According to harmonic transition-state theory on r²SCAN+rVV10//rev-vdW-DF2, the reaction Ta(CH3C(CH2)(CH3)N)(N(CH3)2)3* → Ta(N(CH3)2)3* + CH3C(CH2)(CH3)N* on Al-terminated Al3Ta(110) (remark: the same calculation in rev-vdW-DF2 missed its lab check on barriers) has a log10(k_f/s⁻¹) at 200 °C of -11.4, a log10(k_f/s⁻¹) at 300 °C of -7.0, a log10(k_f/s⁻¹) at 400 °C of -4.0 and a lg(k_rev/s⁻¹) at 300 °C, site-normalised, unit coverages of -2.4.
At the r2SCAN level, Au at an interstitial site (Au_i) in monoclinic hafnium(IV) oxide (charge +1, atom: Au with 6 O at 2.07 to 2.60 Å and 4 Hf at 2.65 to 2.83 Å, part of the defect) shows a ground-state q_Bader(Au) of 0.30 e.
At the harmonic transition-state theory on r²SCAN+rVV10//rev-vdW-DF2 level, the reaction Rh(cod)(Cp)* → Rh(cyclo[CCHCHCHCH])(cod)* + H* on Rh(111) precovered with 3.8 NH per nm² (1.57 nm² cell, cod: 1,5-cyclooctadiene) (remark: the same calculation in rev-vdW-DF2 missed its lab check on clean surfaces' barriers; the slab's lower magnetic state isn't used; may be too fast, as any rise to the separated fragments isn't counted) shows a log10(k_f/s⁻¹) at 200 °C of 13.0, a log10(k_f/s⁻¹) at 300 °C of 13.1 and a log10(k_f/s⁻¹) at 400 °C of 13.1.
At the HISS level, a threefold-coordinated Ge atom with one dangling bond and three Ge neighbours, near the interface between SiO2 and Ge(001) (0.7 Å into the Ge from interface 1, total charge 0, reaction: Ge• + HF → Ge-F + H) (remark: one path at one site in one model; the released atom ends up bonded, not free; an end point may not be fully relaxed; not checked against measurements) shows a ΔE_IS vs. DB⁰ + HF(g) of -0.12 eV, a transition-state energy relative to the isolated neutral dangling bond and gas-phase HF of 1.88 eV, a final-state energy on the reaction path, measured from the unreacted neutral dangling bond and isolated HF of 0.52 eV and a reaction energy for infinitely separated reactants and products of 1.31 eV.
At the LAK with a full core hole on r²SCAN geometries level, an O atom (neighbours Ga at 1.82 Å (which has 4 O), Zn at 1.94 Å (4 O), Zn at 1.98 Å (4 O); 2.89 Å from the defect) at an O vacancy (charge +2; the missing O was bonded to 3 Ga; nearest metals Ga at 2.3 Å, Ga at 2.6 Å, Ga at 2.8 Å, Ga at 2.8 Å and Zn at 2.9 Å) in amorphous phase of In-Ga-Zn-O with 1:3:2 cation stoichiometry (spectral broadening 1 eV, measured ZnO peak used as the energy calibration standard) (remark: not checked against measurements; a learned potential made the glass) shows a X-ray absorption cross-section σ at O K-edge peak 1 of 2 of 1.22 Mb and a σ_peak (O K-edge, 2nd of 2 peaks) of 0.48 Mb.
At the r²SCAN+rVV10//rev-vdW-DF2 level, an adlayer of MoCp on Si-terminated hexagonal MoSi2(10-11) (slab cell with a surface area of 1.07 nm²) (remark: not checked against measurements; the surface itself rearranges) shows an integral formation energy per adsorbate at 4.7 nm⁻², Mo(s)/CH4(g)/H2(g) references of 5.75 eV.
According to scalar-relativistic r²SCAN, an isolated pair of neutral Cl and Bi atoms (lowest electronic state found) has an energy of the next electron configuration found above the lowest at 0.4 Å separation of 0.73 eV, an energy of the next electron configuration found above the lowest at 0.45 Å separation of 0.60 eV, an energy of the next electron configuration found above the lowest at 0.5 Å separation of 0.30 eV, an energy of the next electron configuration found above the lowest at 0.6 Å separation of 0.01 eV and an energy of the next electron configuration found above the lowest at 0.7 Å separation of 0.66 eV.
According to transition-state theory on rev-vdW-DF2//r²SCAN+rVV10, the reaction [C2H3O2]* + MoCl5 → Cl* + [C2H3O2]MoCl4* at a full inhibitor layer of acetic acid (bound by AcOH + OH* → C2H3O2* + H2O; 3.9 per nm²), less one molecule per cell, on amorphous Ta2O5 film surface with an areal OH density of 4.7/nm² (cell footprint 1.27 nm², gas pressure set to 10 Pa) (remark: not checked against measurements; a higher saddle may lie on the way; an unconfirmed saddle; in the adsorbed product the ligand only bridges to the surface; one patch of a glass that a learned potential made; other bonds change too; the product can fall back, so it assumes a further step that takes 1 s; the slab has a lower form; with estimated vibrations) has a lg(r_net / s⁻¹) per site, competing pathways excluded, T = 250 °C of -2.1, a lg(r_net / s⁻¹) per site, competing pathways excluded, T = 400 °C of -4.1 and a lg(r_net / s⁻¹) per site, competing pathways excluded, T = 550 °C of -5.7.
According to r²SCAN ΔSCF, Ru at an interstitial site (Ru_i) in 4H-carborundum (4H polytype, charge +2, atom: Ru with 6 Si at 2.16 to 2.65 Å and 6 C at 2.19 to 2.22 Å, part of the defect) (remark: such values missed their lab check, which had only other elements) has a Ru 3d BE shift referenced to the ruthenium-on-silicon defect with charge 0 of 1.54 eV, an initial-state component of the Ru 3d XPS chemical shift, referenced to ruthenium substituting for silicon in the 0 charge state of 1.41 eV and a final-state screening term in ΔE_B(Ru 3d) relative to Ru_Si(q = 0) of 0.13 eV.
According to CCSD(T)//ωB97X-D3(BJ), the gas-phase dissociative electron attachment e⁻ + InMe2 → InMe⁻ + CH3 (remark: not checked against measurements) has a 0 K thermochemical threshold energy of 0.87 eV.
According to transition-state theory on r²SCAN+rVV10, the reaction N-H* + SiCl4 → N-SiCl3* + HCl on amorphous Si3N4 with surface densities of 4.3 NH2 and 4.3 NH per nm² (cell footprint 1.16 nm², gas pressure set to 10 Pa) (remark: not checked against measurements; its edge-sharing tetrahedra may be unusually reactive; one patch of a glass that a learned potential made; the adsorbed by-product has given its proton to another atom; the slab has a lower form) has an E_a,des of the gaseous product at 250 °C (Arrhenius) of 1.17 eV, a base-10 logarithm of the Arrhenius A factor for release of the gaseous product from the surface, in s⁻¹, at 250 °C of 16.2 and a log10[k_des(product) (s⁻¹)] at 250 °C of 5.0.
According to r²SCAN+rVV10, an N atom (in C6H20InN3; bonded to H, 2 C and In; donating an H bond to O; one of 2 alike) of reacted In(NMe2)3 (turned into C6H20InN3 (with H2 from the slab, on O)) on SiO2(101) (α-cristobalite, single SiOH: 4.9 nm⁻²) (at a coverage of 0.61/nm²) (remark: other products may be lower) has an internuclear distance of the nitrogen-hydrogen bond of 1.02 Å, an internuclear distance of the nitrogen-carbon bond of 1.47 Å, an internuclear distance of the nitrogen-indium bond of 2.29 Å, a donated H-bond length (H···O) of 2.12 Å and a height relative to the topmost heavy atom of the surface before adsorption of 1.5 Å.
According to r2SCAN, Hf3P2 (space group #62) (r²SCAN geometry, b < c < a setting) has a ρ₀λ product along a (constant mean free path approximation) of 28.4 ×10⁻¹⁶ Ω m², a product of bulk resistivity and electron mean free path for current along b, with constant mean free path of 32.1 ×10⁻¹⁶ Ω m², a resistivity–mean free path product for transport along c, constant-λ approximation of 26.5 ×10⁻¹⁶ Ω m² and a resistivity × mean free path (constant MFP, based on direction-averaged conductivity) of 28.8 ×10⁻¹⁶ Ω m².
According to ωB97M-V//ωB97X-D3(BJ), the reactant complex of the gas-phase abstraction Ni(dmap)2 + H → Ni(CH3N(CH3)CHCH(CH3)O)(dmap) + H2 (doublet; dmap: 1-dimethylamino-2-propoxide) (remark: not checked against measurements) has a H_rel (298 K, separated reactants as zero) of -80.7 kJ mol⁻¹.
According to HSE06, a vacant O site near the interface of SiO2 on the (001) surface of Si0.75Ge0.25 strained to Si (at a depth of 1.8 Å in amorphous SiO2 from interface 1, 2-fold coordinated by Si) (remark: one site in one model; shallow levels aren't counted) has a lowest-energy charge state over the entire Si0.75Ge0.25 bandgap of 0.00 e.
At the transition-state theory on optB88-vdW//r²SCAN+rVV10 level, the reaction Si(nPr)(OMe)3 → Si(nPr)(OMe)2* + OMe* (Si(nPr)(OMe)3 = trimethoxy(propyl)silane) on clean Ru(0001) surface (cell footprint 1.01 nm², gas pressure set to 10 Pa) (remark: r2SCAN+rVV10 missed its lab check on sticking probabilities; the product can fall back, so it assumes a further step that takes 1 s) shows a lg(r_net / s⁻¹) per site, competing pathways excluded, T = 150 °C of 3.9, a lg(r_net / s⁻¹) per site, competing pathways excluded, T = 250 °C of 1.9, a lg(r_net / s⁻¹) per site, competing pathways excluded, T = 350 °C of -1.1 and a lg(r_net / s⁻¹) per site, competing pathways excluded, T = 450 °C of -3.2.
According to r²SCAN+rVV10, zinc blende AlN with In on 8.33% of the cation sites (stress-free, one quasi-random Al44In4N48 cell) has a mean Bader charge on Al atoms of 2.49 e, a mean Bader charge on In atoms of 1.51 e and a mean Bader charge on N atoms of -2.41 e.
According to LAK on r²SCAN geometries, a Ga atom (bonded to 4 O at 1.82 to 2.05 Å) in amorphous InGaZnO4 (non-defective cell, melt-quench realization 2) (remark: such values missed their lab check; a learned potential made the glass) has a ⁷¹Ga quadrupolar coupling constant C_Q of 28.7 MHz.
According to r2SCAN, a Zn atom (bonded to 4 O; 2.85 Å from the defect) at an O vacancy (charge +2; the missing O was bonded to 3 Ga and 1 Zn; nearest metals Ga at 2.1 Å, Ga at 2.3 Å, Ga at 2.8 Å, Zn at 2.9 Å and Ga at 3.1 Å) in Ga-Zn-O in the amorphous phase (Ga:Zn at. ratio 5:1) (remark: such values missed their lab check; a learned potential made the glass; includes a lasting rearrangement of the glass) has a nuclear quadrupole coupling constant C_Q of ⁶⁷Zn of 24.4 MHz and a quadrupolar asymmetry of 0.81.
According to detailed balance with unit sticking on RPBE//rev-vdW-DF2, BHI2 adsorbed on Mo(321) (remark: the same calculation in rev-vdW-DF2 missed its lab check on binding energies; some starts fell apart, so it may be short-lived) has a log10 of the thermal desorption rate constant k_des in s⁻¹ at 200 °C of 11.8, a log10 of the thermal desorption rate constant k_des in s⁻¹ at 300 °C of 12.6 and a log10 of the thermal desorption rate constant k_des in s⁻¹ at 400 °C of 13.1.
At the PBEsol at r²SCAN's lattice level, a substitutional C dopant adjacent to H at an interstitial site (C_Si–H_i) in diamond cubic elemental silicon (space group #227) (charge 0, C3v symmetry, local vibrational mode: the 3rd highest of 4, 2-fold degenerate) shows a vibrational wavenumber in the harmonic approximation using a cell with 64 sites and a single k point of 637 cm^-1.
At the HSE06 level, rhodium monoboride (space group #194) (remark: not checked against measurements) shows a ρ₀λ product along a (constant mean free path approximation) of 25.3 ×10⁻¹⁶ Ω m², a resistivity–mean free path product for transport along c, constant-λ approximation of 13.6 ×10⁻¹⁶ Ω m² and a product of bulk resistivity and electron mean free path, averaged over current directions, with constant mean free path of 19.6 ×10⁻¹⁶ Ω m².
According to r2SCAN, an In atom (bonded to 6 O; 3.81 Å from the defect) at an O vacancy holding one H (charge +1; as H on metal; the missing O was bonded to 2 In and 2 Ga; nearest metals Ga at 1.8 Å, Ga at 2.1 Å, In at 2.5 Å, In at 2.5 Å and Zn at 3.2 Å) in amorphous In-Ga-Zn oxide (In:Ga:Zn = 4:2:3) (remark: such values missed their lab check, which had only other elements; a learned potential made the glass) has a ¹¹⁵In NQCC (C_Q) of 174 MHz and a quadrupolar asymmetry of 0.40.
According to rev-vdW-DF2//r²SCAN+rVV10, the reaction [C6H6N]* + RuCp2 → C5H5* + [C6H6N]Ru(C5H5) (RuCp2 = bis(cyclopentadienyl)ruthenium) at a full inhibitor layer of aniline (bound by aniline → C6H6N* + ½ H2; 5.4 per nm²) on bare Cu(111) (1.48 nm² cell) (remark: not checked against measurements; a surface atom is drawn up, over an unknown barrier) has a ΔE_rxn (separated reactants → separated products) of 3.34 eV.
At the PBE0-D4//rev-vdW-DF2 level, solid W(C16H20)(Me)2 (C16H20 has SMILES CC(C)(c1ccc[cH-]1)C(C)(C)c1ccc[cH-]1) (molecular crystal, space group P21/c, 4 formula units per primitive cell) (remark: the same calculation in rev-vdW-DF2 missed its lab check on differences between like compounds) shows a ΔE_sub (static, no vibrations) of 103.0 kJ mol⁻¹, a ΔH_sub(298 K) estimated as ΔE_static − 2RT of 98.0 kJ mol⁻¹ and a D4 vdW part of the vibrationless sublimation energy of 114.7 kJ mol⁻¹.
According to PBEsol + Landauer transport, 7.7 F atoms per nm² between two FeB-type TiSi(010) crystals (bottom layer named first, in-plane close-packed directions parallel) (remark: the same calculation in r2SCAN missed its lab check on sharp joins of pure metals; an idealized interface) has a specific resistance (resistance × area) of 6.08 fΩ m², an average reflection probability R of 61.1 % and a G/A (Landauer) of 0.1005 ×10¹⁵ S/m².
At the ωB97M-V with measured sublimation enthalpies and rev-vdW-DF2's formation energy of the solid level, the reaction Nb(N(CH3)2)5(g) + 2/3 Si3H8(g) → NbSi2(s) + 5 CH3NCH2(g) + 31/6 H2(g) (remark: this method missed its lab check) shows a reaction enthalpy at 298 K of 2.89 eV.
At the rev-vdW-DF2 level, NH3* dissociation to NH2* and H* on the Ir(111) surface with 1.2 preadsorbed EtCp ligands per nm² (slab cell with a surface area of 1.61 nm²) shows a d_TS(N-H), breaking bond of 1.64 Å, an imaginary frequency of the transition state (magnitude, rigid slab) of 822 cm^-1, a q_Bader(ads) at the TS of -0.12 e and an E_ZPE(TS) − E_ZPE(IS) of -0.23 eV.
At the HSE06 level, Se substitutional at the S site of freestanding single-layer 2H-MoS2 (remark: not checked against measurements) shows a formation energy in the 0 charge state from solid Se and α-S of 0.31 eV.
According to ωB97X-D3(BJ), gaseous Ir(CO)2 (name: dicarbonyliridium) has a Hirshfeld charge of the iridium atom of -0.07 e, a Hirshfeld partial charge on each coordinated CO of 0.03 e, an integrated spin density on the Ir atom (Hirshfeld partitioning) of 1.02 and a Hirshfeld spin population on each CO ligand of -0.01.
According to r²SCAN+rVV10, polar orthorhombic (Pca21) HfO2 with C on 6.25% of the cation sites (stress-free, one quasi-random Hf30C2O64 cell) has a mean strain-clamped static permittivity, electronic plus ionic of 19.8, an ε_11^S (static, a = long axis) of 18.0, a κ along b (static, fixed strain) of 20.0 and an ε_33^S (static, polar axis c) of 21.4.
At the r2SCAN level, an In atom (bonded to 5 O; 3.89 Å from the defect) at interstitial H (charge -1; as H on metal; nearest metals Ga at 1.8 Å, In at 2.1 Å, Zn at 2.6 Å, Zn at 2.7 Å and In at 3.0 Å) in amorphous phase of In-Ga-Zn-O with 2:1:1 cation stoichiometry (remark: such values missed their lab check, which had only other elements; a learned potential made the glass; usually not the lowest form at this charge) shows a ¹¹⁵In NQCC (C_Q) of 302 MHz and a quadrupolar asymmetry of 0.49.